Calculated properties

the aqueous oxidation of the Si-Si bond of Si(SiH3)F2-SiH3 (a cluster model of silicon) by H2O2 with NH3, 3 further explicit waters, etchant at 1 mol/L, its parts already together, multistep oxidation | PBE0-D3(BJ)/SMD//B3LYP-D4 (remark: this method missed its lab check) | maximum Gibbs energy rise from the reactants or any minimum to a later transition state at 25 °C: 24.7 kJ mol⁻¹ | log10 of the Eyring rate constant per bond (s⁻¹) at 25 °C and 1 M preassociated etchant: 8.5
aqueous cleavage of the Si-O bond of Si(OSiH3)2(SiH3)-OSiH3 (a cluster model of silicon's native oxide) by HF with H3O⁺, associative reaction path, 1 M etchant as a preformed complex, 3 added explicit waters | ωB97M-V/C-PCM//B3LYP-D4 (remark: this method missed its lab check) | maximum Gibbs energy rise from the reactants or any minimum to a later transition state at 25 °C: 72.8 kJ mol⁻¹ | log10 of the Eyring rate constant per bond (s⁻¹) at 25 °C and 1 M preassociated etchant: 0.0